Simulation summary

Formula & Space group & System & Method & Remark & Zero-charge potential computed with the r²SCAN functional [V] & EDL capacitance computed with the r2SCAN functional [μF/cm²] \\
\hline
InSn2Bi & Pmmn & face: (1 0 2) & DFT-r2SCAN & on (102) & -0.66 & 15.3 \\